Crystal	Space group	Case	Method	Absolute Seebeck coefficient S(T = 600 K) at doping level N = 1e+18 cm⁻³ [uV/K]	Absolute Seebeck coefficient S(T = 600 K) at doping level N = 1e+19 cm⁻³ [uV/K]	Absolute Seebeck coefficient S(T = 600 K) at doping level N = 1e+20 cm⁻³ [uV/K]	Absolute Seebeck coefficient S(T = 600 K) at doping level N = 1e+21 cm⁻³ [uV/K]
Sr2ScAlS5	Cmc21	holes	HSE06 + SOC	679	481	290	130